RPBE predicts that diffusion of the pair of substitutional Si and a vacancy on Al sites along the Σ3 (111)[1-10] symmetric tilt grain boundary in CsCl-type IrAl (remark: not checked against measurements) has a defect formation energy at the boundary minus that of the same defect in bulk IrAl of 0.67 eV.